Calculated properties

compound; system; functional; remark; result
InGaZnO4 (amorphous, low density, 5.24 g/cm³); "Zn atom (bonded to 4 O; 2.85 Å from the defect) at an O vacancy holding one H (charge -1; as H on metal; the missing O was bonded to 1 In, 1 Ga and 1 Zn; nearest metals Ga at 1.7 Å, Zn at 1.9 Å, Zn at 2.9 Å, In at 3.2 Å and In at 3.6 Å)"; LAK on r2SCAN geometries; "such values missed their lab check; a learned potential made the glass; it may ionize in a larger cell; metals trap two of the electrons, and in HSE06 such forms are almost never as stable as charge +1; the sign means little, as η is near 1"; zinc-67 quadrupolar coupling C_Q -29.4 MHz
amorphous oxide of In and Zn in the atomic ratio 1:3; "Zn atom (bonded to 4 O; 3.31 Å from the defect) at interstitial H (charge -1; as H on metal; nearest metals Zn at 1.7 Å, Zn at 1.8 Å, Zn at 2.5 Å, Zn at 2.6 Å and Zn at 3.0 Å)"; DFT (r2SCAN); "such values missed their lab check; a learned potential made the glass; usually not the lowest form at this charge; includes a lasting rearrangement of the glass"; "zinc-67 quadrupolar coupling C_Q 25.6 MHz; quadrupolar asymmetry parameter η_Q 0.73"
non-crystalline In–Ga–Zn oxide with [In]:[Ga]:[Zn] = 1:3:6; "Zn atom (bonded to 4 O; 3.08 Å from the defect) at interstitial H (charge +1; as a hydroxyl; nearest metals Zn at 2.5 Å, Zn at 2.5 Å, In at 2.7 Å, Ga at 2.9 Å and Zn at 3.0 Å)"; LAK on r2SCAN geometries; "such values missed their lab check; a learned potential made the glass; the structure isn't a minimum in HSE06"; zinc-67 quadrupolar coupling C_Q 34.7 MHz